DFT results

crystal	symmetry	system	functional	DOS near E_F (about ±0.4 eV) [states/eV per atom]
AgF3	Im-3	neutral Cu interstitial, 32-atom cell	GGA-PBEsol	0.300
Au1 Mg1 N1 Ni2	P4/mmm, #123	-	vdW-DF-cx	0.670
Ir3 Sc2 Ti2	C2/m, #12	-	DFT-LDA	0.502
S6 Te2 W3 Zr1	Imm2, #44	-	rev-vdW-DF2	0.412